Calculated properties

TaNbGe [Pnma], (001) surface, 8.4 Å film by HSE06 hybrid DFT → E$_{vac}$ − E$_F$ 4.30 eV
BaSrLaFeO6 [F-43m] by WC (remark: not the ground state) → net spin moment 0.30 μB/atom
TaSn$_2$S$_3$Se$_3$ [P3m1], neutral Se-on-Sn antisite defect (SeSn) (site 2 of 2), 36-atom cell, μ$_i$ = μ$_i$(pure element) by r2SCAN meta-GGA (remark: doubtful: it includes the strain energy of another functional's geometry) → defect formation enthalpy ΔH$_f$ 2.10 eV
HfTiVSi$_2$Ge [Pmmn] by r2SCAN meta-GGA (remark: doubtful: the cell and its end members may not have kept one structure) → mixing energy relative to Ti$_2$VSi$_2$Ge and Hf$_2$VSi$_2$Ge in the Cmmm structure 10.41 meV per atom
In$_5$Al$_2$As$_7$ [I-4m2], Cd atom occupying an In lattice site (CdIn) (site 3 of 3), on 1 of 10 sublattice sites by DFT (PBEsol) (remark: doubtful) → M$_{tot}$ per cell 0.495 μ_B, highest spin moment of any atom 0.058 μ_B
WAs [Cmcm] by TPSS → density of states within about 0.4 eV of the Fermi energy 0.559 states/eV per atom
Zr$_2$PtGe$_2$(001) slab [C2/m], t$_{film}$ = 17.4 Å by vdW-DF-cx → density of states within about 0.2 eV of the Fermi energy 0.641 states/eV per atom
α-MnMoO$_4$ [C2/m], Ga atom occupying a Mn lattice site (GaMn) (site 2 of 2), on 1 of 4 sublattice sites by DFT (PBEsol) (remark: not the ground state; doubtful: the result may have an error that comes from the set-up or the analysis) → calculated maximum bandgap in the neighbourhood of the Fermi energy 0.748 eV
GeBiTe$_3$ [P-1], P atom occupying a Ge lattice site (PGe), on 1 of 6 sublattice sites by HSE06 hybrid DFT → calculated electronic gap between occupied and empty levels 0.000 eV
Hf$_3$Zr$_3$C$_4$N$_2$ [P-3m1], neutral Hf-site vacancy (VHf) (next to 6 C), 36-atom cell, μ$_i$ = μ$_i$(pure element) by DFT (PBEsol) → defect formation enthalpy ΔH$_f$ 8.67 eV
MnPd$_6$In [P4/mmm], neutral In-site vacancy (VIn), 32-atom cell, μ$_i$ = μ$_i$(pure element) by DFT (PBEsol) → defect formation enthalpy ΔH$_f$ 3.51 eV
hexagonal MnCoGe, Ga atom occupying a Co lattice site (GaCo), on 1 of 12 sublattice sites by r2SCAN meta-GGA → unit cell dimension a 4.090 Å, c-axis length 5.372 Å, mean dopant–neighbour distance over the 11 closest atoms 2.685 Å, volume change per atom 1.842 %